Simulation summary

formula, symmetry, method, result
intermetallic BaHg, "Pm-3m, No. 221", DFT (r2SCAN), N(EF) with SOC 0.65 per eV per atom
intermetallic RhIr2Ga6, "P-3m1, No. 164", DFT (r2SCAN), N(EF) with SOC 0.44 per eV per atom
ordered TaSe1.5S0.5, "P-6m2, No. 187", r²SCAN+rVV10, N(EF) with SOC 0.50 per eV per atom
Ba4GaI2Br, "P2/m, No. 10", r²SCAN+rVV10, N(EF) with SOC 0.37 per eV per atom
intermetallic BaAlSn2, "Cmcm, No. 63", DFT (r2SCAN), N(EF) with SOC 0.37 per eV per atom
Ca2In5Bi, Pbam, DFT (r2SCAN), N(EF) with SOC 0.44 per eV per atom
intermetallic Ca2In4Bi3, "C2/m, No. 12", r²SCAN+rVV10, N(EF) with SOC 0.47 per eV per atom
intermetallic WFe4Al3, "P4/mmm, No. 123", DFT (r2SCAN), N(EF) with SOC 0.51 per eV per atom; cohesive energy with SOC 4.71 eV/atom
intermetallic Ta14VW, "Cmmm, No. 65", DFT (r2SCAN), N(EF) with SOC 1.07 per eV per atom; cohesive energy with SOC 7.35 eV/atom
titanium nickel antimonide (Ti8NiSb2), "C2/m, No. 12", DFT (r2SCAN), N(EF) with SOC 0.82 per eV per atom
BaAu2As2, P21/m, DFT (r2SCAN), N(EF) with SOC 0.41 per eV per atom
potassium thallium cerium selenide (K4TlCe3Se8), "R-3m, No. 166", r²SCAN+rVV10, N(EF) with SOC 0.98 per eV per atom
tantalum sulfide (Ta5S8), "C2/m, No. 12", r²SCAN+rVV10, N(EF) with SOC 0.21 per eV per atom; cohesive energy with SOC 6.13 eV/atom
ordered Zr1.5Ti0.5Bi, "Immm, No. 71", DFT (r2SCAN), N(EF) with SOC 0.40 per eV per atom
MgIr, C2/m, DFT (r2SCAN), N(EF) with SOC 0.30 per eV per atom; cohesive energy with SOC 4.43 eV/atom
intermetallic Ni3Rh3Ir2, "C2/m, No. 12", DFT (r2SCAN), N(EF) with SOC 1.21 per eV per atom; cohesive energy with SOC 5.26 eV/atom
ZrNiAl-type ErAgSn, -, DFT (r2SCAN), N(EF) with SOC 0.13 per eV per atom
Sm10Au3As8O10, "I4/m, No. 87", DFT (r2SCAN), N(EF) with SOC 0.05 per eV per atom
intermetallic BaAu, "Pm-3m, No. 221", DFT (r2SCAN), N(EF) with SOC 0.78 per eV per atom
zirconium tantalum boride (Zr2TaB6), "P6/mmm, No. 191", DFT (r2SCAN), N(EF) with SOC 0.20 per eV per atom; cohesive energy with SOC 7.14 eV/atom
intermetallic LaHfTaIr2, "I-4m2, No. 119", DFT (r2SCAN), N(EF) with SOC 0.58 per eV per atom; cohesive energy with SOC 6.85 eV/atom
intermetallic Ti3Sn, "Pm-3n, No. 223", DFT (r2SCAN), N(EF) with SOC 0.61 per eV per atom
barium gold indium antimonide (Ba2Au3In4Sb), "P-4m2, No. 115", DFT (r2SCAN), N(EF) with SOC 0.40 per eV per atom
intermetallic Pt7Zn12, "Pbam, No. 55", DFT (r2SCAN), N(EF) with SOC 0.25 per eV per atom; cohesive energy with SOC 3.34 eV/atom